DFT results

r2SCAN run on Fe3Co3Ge2 in Pmmm, (112) surface finished: work function = 4.7 eV
r2SCAN run on Zr4PdGa in No. 124, (112) surface plane finished: work function = 3.8 eV
r2SCAN run on barium disilicide in No. 212, (210) surface plane finished: work function = 3.2 eV
r2SCAN run on CoSi4 in No. 139, (112) surface plane, no spin finished: work function = 4.8 eV
r2SCAN run on TiRh2Be in No. 225, (331) surface plane finished: work function = 4.0 eV
r2SCAN run on Mg7Ag2 in P-3m1, (10-10) surface finished: work function = 3.9 eV
r2SCAN run on Mg5Rh14B10 in No. 69, (011) surface plane finished: work function = 4.5 eV
r2SCAN run on Mo4N3 in No. 44, (100) surface plane finished: work function = 3.8 eV